DFT results

Calculations on gaseous ScS (name: scandium monosulfide) with ωB97X-D3(BJ) yield a R_Sc–S of 2.109 Å.